Formula  Symmetry  expt.  Functional  E_form [eV atom⁻¹]
PrCoGe  I4_1md  -  PBE  -0.52
Ag5Au3Hg4P8  P2/m  -  r2SCAN+rVV10  -0.06
Zr3Ni2Be4  C2/m  -  r2SCAN  -0.27
IrTeI  F-43m  -  r2SCAN+rVV10  -0.22
CsKSn2  P4_2/n  -  r2SCAN  -0.20
K2Li4Mn3S6  Cmm2  -  r2SCAN  -1.31
RbRu2P2  I4/mmm  -  r2SCAN  -0.73
CeBe3Ta4O12  P-1  -  r2SCAN+U  -2.66
LiNiPtGa4  P4/mmm  -  PBE  -0.52
Cs2CuInCl6  I4/mmm  -  r2SCAN+rVV10  -1.71
MoSeI  F-43m  -  r2SCAN+D4  -0.60
YScSi3  Cmcm  -  r2SCAN  -0.70
Na3Tm5Ag2Te10  P-3m1  -  HSEsol  -1.31
MnSO4  Pmn2_1  MnSO4 (Cmcm): formation enthalpy -254.6 kcal/mol (298 K, evaluated from literature data)  r2SCAN+U  -1.84
Tl2PbMo3Se4  P2_1/m  -  r2SCAN  -0.46
W2Br3Cl3  Pmma  -  r2SCAN+U+rVV10  -0.84
kuznetsovite (Hg3(AsO4)Cl)  -  -  r2SCAN  -0.87
SrAg3Al2  P6/mmm  -  r2SCAN  -0.23
Yb3As2  R-3  -  r2SCAN  -1.36
SO3  Cc  SO3 (asbestos-like, stable): formation enthalpy -106 kcal/mol  r2SCAN+rVV10  -1.15
CaTl3  Pm-3m  -  r2SCAN  -0.28
Ag3NbTe4  P-43m  -  r2SCAN  -0.31
YPd2O4  I4_1/a  -  PBE  -1.60
K2Ga2O(BO3)2  P321  -  HSE06  -2.24